HSE06 on r²SCAN geometries run on amorphous InGaZnO4, In atom (bonded to 4 O and 1 H; to 5 O without the defect; 1.82 Å from the defect) at an O vacancy holding two H (charge +2; as one H on metal and a hydroxyl; the missing O was bonded to 3 In and 1 Zn; nearest metals In at 1.8 Å, Zn at 2.0 Å, In at 2.4 Å, In at 2.6 Å and Ga at 3.5 Å) (remark: such values missed their lab check, which had only other elements; a learned potential made the glass; includes a lasting rearrangement of the glass) finished: C_Q (e²qQ/h) of ¹¹⁵In = -87 MHz